Calculated properties

At the r²SCAN level, a neutral Mg-on-Zn antisite in MgScAu4Zn2 (R-3m) (32-atom cell) shows a density of states within about 0.4 eV of the Fermi level of 0.335 states/eV per atom. At the HSE level, the point defect Ti$_\text{Al}$ (site 1 of 2) in D022 TaAl$_3$ (6.67% Ti substitution) shows a density of states within about 0.4 eV of the Fermi level of 0.193 states/eV per atom. At the HISS level, a neutral Au vacancy in La3Rh7Au2 (C2/m) (36-atom cell) shows a density of states within about 0.4 eV of the Fermi level of 0.470 states/eV per atom. According to LDA, Ni$_4$In$_2$SnBi$_5$ (P$\bar{4}$2m) has a density of states within about 0.4 eV of the Fermi level of 0.568 states/eV per atom. At the HSE level, Ru substituting for Rh in C15 LuRh2 (Fd-3m) (1 in 16) shows a density of states within about 0.4 eV of the Fermi level of 0.518 states/eV per atom. According to r²SCAN, the point defect Va$_\text{Co}^{0}$ (site 2 of 3) in FeCo$_3$B$_4$ (Pm) (supercell of 32 atoms) has a density of states within about 0.4 eV of the Fermi level of 0.406 states/eV per atom, a spin polarisation near the Fermi level of -20.94 %, a net spin moment of the cell of 3.706 μB and a largest spin moment on one atom of 1.664 μB. According to HSE, NbPt$_{12}$Al$_3$ (P4/mmm) has a density of states within about 0.4 eV of the Fermi level of 0.356 states/eV per atom. According to LAK, RhCo$_3$Al$_4$ (P4/mmm) has a density of states within about 0.4 eV of the Fermi level of 0.413 states/eV per atom.